Calculated properties

## reaction RuCp2* → Ru(Cp)* + (Cp)* on Ru(0001) precovered with 7.5 NH per nm², in-plane cell area 1.59 nm²
RPBE//rev-vdW-DF2 results
remark: the barrier may be too high, as the path starts above the reactants' lowest state; DFT didn't follow the whole path; the reactant is unbound in this method, so this means little
E_a from the adsorbed reactant: 2.90 eV

## elementary step H2* → 2H* on Mo(110) in the presence of 1.8 CH2CHCH2* per nm², in-plane cell area 1.12 nm²
rev-vdW-DF2 results
remark: this method missed its lab check on clean surfaces' barriers
E_a from the adsorbed reactant: 0.04 eV
reverse activation barrier from the separately adsorbed products: 1.14 eV
transition-state energy relative to the gas-phase reactant: -0.35 eV
transition-state destabilization relative to the clean surface, both energies referenced to the gas (positive = less stable): -0.02 eV